Calculated properties

At the r²SCAN level, hexagonal Ti$_2$NiPtAl$_2$ [P$\bar{6}$m2] shows a Ti 3d electron count per atom (filled states) of 2.9, a barycentre of the filled part of the Ti 3d band referenced to the Fermi energy of -1.97 eV, a Ni 3d electron count per atom (filled states) of 8.8, a barycentre of the filled part of the Ni 3d band referenced to the Fermi energy of -2.17 eV, a Pt 5d electron count per atom (filled states) of 9.0 and a barycentre of the filled part of the Pt 5d band referenced to the Fermi energy of -4.39 eV.
At the r²SCAN level, monoclinic La$_2$RuCu$_2$ [C2/m] shows a La 5d electron count per atom (filled states) of 2.2, a barycentre of the filled part of the La 5d band referenced to the Fermi energy of -2.12 eV, a La 4f electron count per atom (filled states) of 0.2, a barycentre of the filled part of the La 4f band referenced to the Fermi energy of -1.64 eV, a Ru 4d electron count per atom (filled states) of 7.6 and a barycentre of the filled part of the Ru 4d band referenced to the Fermi energy of -1.78 eV.
At the r²SCAN level, PbPa2MoO8 [Cmmm] shows a Pb 6s electron count per atom (filled states) of 1.8, an occupied Pb 6s band center relative to the valence band maximum of -6.32 eV, a Pb 6p electron count per atom (filled states) of 0.8, an occupied Pb 6p band center relative to the valence band maximum of -5.05 eV, a Pa 6d electron count per atom (filled states) of 1.5 and an occupied Pa 6d band center relative to the valence band maximum of -5.07 eV.
According to r²SCAN, monoclinic Au$_3$SnP$_7$ [P2$_1$/m] has an Au 5d electron count per atom (filled states) of 9.6, an occupied Au 5d band center relative to the valence band maximum of -5.12 eV, a Sn 5s electron count per atom (filled states) of 1.5, an occupied Sn 5s band center relative to the valence band maximum of -8.14 eV, a Sn 5p electron count per atom (filled states) of 2.5 and an occupied Sn 5p band center relative to the valence band maximum of -4.55 eV.
According to r²SCAN, rhombohedral Ca$_4$Pu$_3$RuN$_8$ [R$\bar{3}$m] has a N 2p electron count per atom (filled states) of 4.1 and a barycentre of the filled part of the N 2p band referenced to the Fermi energy of -2.84 eV.
According to r²SCAN, CrRuRhSi [F-43m] has a Si 3p electron count per atom (filled states) of 2.8 and a barycentre of the filled part of the Si 3p band referenced to the Fermi energy of -5.04 eV.
At the r²SCAN level, triclinic Y(HSO$_4$)$_3$·H$_2$O [P$\bar{1}$] shows an O 2p electron count per atom (filled states) of 4.9 and an occupied O 2p band center relative to the valence band maximum of -3.06 eV.
According to r²SCAN, tetragonal Ni$_{12}$ZnSn$_3$ [P4/mmm] has a Sn 5p electron count per atom (filled states) of 3.0 and a barycentre of the filled part of the Sn 5p band referenced to the Fermi energy of -4.54 eV.
According to r2SCAN+rVV10, Pd(O2)Cl2 [P-1] has a Pd 4d electron count per atom (filled states) of 8.8, an occupied Pd 4d band center relative to the valence band maximum of -1.92 eV, a Cl 3p electron count per atom (filled states) of 5.3, an occupied Cl 3p band center relative to the valence band maximum of -3.29 eV, an O 2p electron count per atom (filled states) of 3.7 and an occupied O 2p band center relative to the valence band maximum of -5.25 eV.
According to r2SCAN+U, rhombohedral Cs$_2$Cu$_3$MnF$_{12}$ [R$\bar{3}$m] has a F 2p electron count per atom (filled states) of 5.7 and an occupied F 2p band center relative to the valence band maximum of -2.92 eV.
According to r²SCAN, monoclinic Cu$_4$AuAl [C2/m] has a Cu 3d electron count per atom (filled states) of 9.8, a barycentre of the filled part of the Cu 3d band referenced to the Fermi energy of -3.19 eV, an Au 5d electron count per atom (filled states) of 9.7, a barycentre of the filled part of the Au 5d band referenced to the Fermi energy of -5.52 eV, an Al 3p electron count per atom (filled states) of 2.8 and a barycentre of the filled part of the Al 3p band referenced to the Fermi energy of -4.25 eV.
According to r²SCAN, tetragonal CuAuSn [I4/mmm] has a Cu 3d electron count per atom (filled states) of 9.8, a barycentre of the filled part of the Cu 3d band referenced to the Fermi energy of -2.98 eV, an Au 5d electron count per atom (filled states) of 9.6, a barycentre of the filled part of the Au 5d band referenced to the Fermi energy of -5.26 eV, a Sn 5s electron count per atom (filled states) of 1.7 and a barycentre of the filled part of the Sn 5s band referenced to the Fermi energy of -7.29 eV.
According to r²SCAN, La2Au3Al [Pmm2] has an Al 3p electron count per atom (filled states) of 2.3 and a barycentre of the filled part of the Al 3p band referenced to the Fermi energy of -2.29 eV.
At the r²SCAN level, monoclinic Hf$_4$Zr$_3$N$_8$ [C2/m] shows a Hf 5d electron count per atom (filled states) of 2.2, a barycentre of the filled part of the Hf 5d band referenced to the Fermi energy of -4.77 eV, a Zr 4d electron count per atom (filled states) of 2.3, a barycentre of the filled part of the Zr 4d band referenced to the Fermi energy of -4.37 eV, a N 2p electron count per atom (filled states) of 4.1 and a barycentre of the filled part of the N 2p band referenced to the Fermi energy of -4.85 eV.
According to r²SCAN, orthorhombic CrCoAlB$_2$ [Amm2] has a B 2p electron count per atom (filled states) of 2.6 and a barycentre of the filled part of the B 2p band referenced to the Fermi energy of -5.78 eV.
At the r2SCAN+U level, monoclinic La$_2$NiSnO$_6$ [P2$_1$/c] shows a La 5d electron count per atom (filled states) of 1.1, an occupied La 5d band center relative to the valence band maximum of -2.78 eV, a La 4f electron count per atom (filled states) of 0.2, an occupied La 4f band center relative to the valence band maximum of -1.92 eV, a Ni 3d electron count per atom (filled states) of 8.2 and an occupied Ni 3d band center relative to the valence band maximum of -2.57 eV.